At the r2SCAN meta-GGA level, Ge₂Ir₂Sr (I4/mmm) shows a volume of 19.0 Å³/atom.

According to PET-OMAD-S+D3(BJ) (machine-learned potential), Mo₂S₅Se₃W₂ (Cm) has a volume of 17.3 Å³/atom.

According to r2SCAN meta-GGA, Mo₆Nb (R3̄m) has a volume of 15.9 Å³/atom.

According to DFT-LDA, K2HgSiSe4 (I-42m) (+1.2% uniaxial strain along [001]) has a volume of 25.2 Å³/atom.